Calculated properties

An O atom (bonded to 3 In; 3.32 Å from the defect) at an O vacancy (charge 0; the missing O was bonded to 1 In and 2 Zn; nearest metals Zn at 1.6 Å, In at 1.8 Å, Zn at 2.1 Å, Zn at 3.8 Å and In at 4.0 Å) in amorphous InGaZnO4 of low density (5.24 g/cm³) was studied in HSE06 on r²SCAN geometries (remark: such values missed their lab check; a learned potential made the glass), where its quadrupole coupling C_Q of ¹⁷O equals 4.71 MHz.